Relaxed structures from a DFT study of C on N's site next to Ga on Al's site in AlN (P63mc)

They can include metastable forms, forms that only their symmetry keeps from distorting, and reference structures, such as a clean host or a free molecule. Many lattices were held, and may come from another functional. Learned potentials proposed many of the starting structures, and made any amorphous part.

A supercell with the defect (79 Al, 1 C, 1 Ga and 79 N atoms, charge +1, net moment 2 μB), relaxed in HSE06:
160
Lattice="-12.4285 0 0 6.2142 -5.3817 9.9579 -1.5536 13.4542 0" pbc="T T T"
Al -6.213 1.793 0.003
Al -3.11 1.791 0
Al -4.661 4.483 0
Al -7.769 9.867 0.002
Al -4.666 9.869 0
Al -12.429 12.562 -0.001
Al -9.318 12.559 0.002
Al -6.216 12.557 0.004
N -10.878 -0.895 1.901
N -7.761 -0.897 1.902
N -4.665 -0.9 1.904
N -1.57 -0.886 1.897
N -9.309 1.769 1.9
N -6.211 1.793 1.906
N -3.114 1.788 1.902
N -0.005 1.778 1.899
N -10.855 4.38 1.874
N -7.765 4.479 1.903
N -4.659 4.486 1.905
N -1.555 4.461 1.896
N -9.288 7.189 1.878
N -6.214 7.177 1.896
N -3.11 7.179 1.897
C 0.034 7.238 1.94
N -10.874 9.89 1.896
N -7.775 9.863 1.901
N -4.668 9.864 1.9
N -1.592 9.919 1.893
Al -10.873 0.895 2.489
Al -7.757 0.89 2.495
Al -4.664 0.891 2.494
Al -1.562 0.897 2.49
Al -9.296 3.546 2.493
Al -6.211 3.583 2.494
Al -3.122 3.566 2.491
Al 0.001 3.556 2.494
Ga -10.807 6.17 2.513
Al -1.671 6.193 2.534
Al -7.751 6.269 2.492
Al -4.678 6.276 2.492
Al -9.329 8.977 2.494
Al -6.22 8.972 2.489
Al -3.115 8.985 2.493
Al -0.038 9.128 2.514
Al -10.869 11.686 2.492
Al -7.768 11.657 2.491
Al -4.666 11.661 2.489
Al -1.574 11.7 2.492
N -9.323 -1.791 4.391
N -6.216 -1.797 4.392
N -3.107 -1.795 4.389
N -0.003 -1.786 4.391
N -7.763 0.897 4.401
N -4.661 0.898 4.4
N -1.554 0.899 4.39
N 1.555 0.898 4.391
N -9.32 3.583 4.393
N -6.212 3.589 4.399
N -3.103 3.591 4.389
N 0.003 3.585 4.391
N -7.768 6.28 4.388
N -4.657 6.283 4.387
N -1.552 6.279 4.392
N -9.328 8.967 4.39
N -6.217 8.968 4.388
N -3.107 8.972 4.388
N -0.007 8.987 4.398
N 1.556 6.268 4.451
Al -7.766 -0.901 4.979
Al -4.661 -0.903 4.974
Al -1.558 -0.894 4.98
Al 1.552 -0.895 4.982
Al -9.322 1.789 4.98
Al -6.212 1.794 4.984
Al -3.104 1.793 4.977
Al 0.001 1.787 4.981
Al -7.77 4.486 4.978
Al -4.657 4.489 4.976
Al -1.546 4.47 4.992
Al 1.555 4.461 5.005
Al -9.31 7.183 4.996
Al -6.214 7.178 4.98
Al -3.117 7.189 4.989
Al 0 7.189 4.988
Al -7.769 9.864 4.978
Al -4.666 9.867 4.978
Al -1.568 9.881 4.993
Al 1.559 9.875 4.989
N -6.215 -3.593 6.877
N -3.106 -3.594 6.876
N -0.001 -3.586 6.885
N 3.105 -3.588 6.883
N -7.769 -0.903 6.881
N -4.658 -0.906 6.876
N -1.552 -0.898 6.878
N 1.554 -0.897 6.882
N -6.211 1.795 6.906
N -3.101 1.797 6.878
N 0.002 1.794 6.881
N 3.106 1.794 6.883
N -7.773 4.49 6.878
N -4.655 4.491 6.875
N -1.551 4.486 6.882
N 1.553 4.479 6.894
N -9.322 7.178 6.887
N -6.213 7.175 6.877
N -3.103 7.176 6.88
N -0.003 7.179 6.88
Al -7.779 0.887 7.444
Al -4.641 0.884 7.439
Al -6.213 3.612 7.439
Al -6.214 -1.802 7.462
Al -3.1 -1.802 7.462
Al 0 -1.792 7.473
Al 3.103 -1.796 7.471
Al -1.548 0.894 7.465
Al 1.551 0.895 7.469
Al -3.106 3.591 7.466
Al -0.001 3.584 7.477
Al 3.108 3.589 7.473
Al -7.768 6.286 7.47
Al -4.659 6.286 7.469
Al -1.552 6.281 7.476
Al 1.552 6.28 7.471
Al -6.214 8.969 7.467
Al -3.106 8.971 7.473
Al -0.002 8.972 7.475
Al 3.106 8.972 7.473
N -4.659 -4.483 9.368
N -1.549 -4.486 9.369
N 1.552 -4.486 9.372
N 4.657 -4.482 9.369
N -6.216 -1.799 9.362
N -3.097 -1.803 9.36
N 0.003 -1.794 9.373
N 3.107 -1.793 9.372
N -4.645 0.883 9.357
N -1.549 0.893 9.365
N 1.557 0.897 9.371
N 4.657 0.892 9.37
N -6.216 3.611 9.355
N -3.111 3.59 9.366
N -0.003 3.586 9.373
N 3.108 3.589 9.373
N -7.77 6.288 9.366
N -4.66 6.285 9.368
N -1.554 6.277 9.372
N 1.55 6.279 9.37
Al -6.204 1.802 9.749
Al -4.653 -0.927 9.939
Al 4.663 -0.913 9.95
Al -3.094 1.797 9.94
Al -6.215 -3.595 9.956
Al -3.102 -3.596 9.956
Al -1.551 -0.902 9.956
Al 0 1.793 9.953
Al 3.1 1.8 9.951
Al -4.654 4.498 9.953
Al 4.647 4.503 9.954
Al 3.101 7.18 9.956
